DFT results

With r2SCAN+rVV10 shifted to the HSE06 gap, we obtain for Rb2Ag2ZrSe2S2 [No. 5] an onset of direct absorption at 1 per μm of 3.20 eV, a computed onset above band gap of 0.44 eV, an onset of direct absorption at 10 per μm of 3.56 eV, a direct absorption at 589 nm of 0.00 per μm and an efficiency of an ideal solar cell 0.5 μm thick by direct absorption of 2.3 %.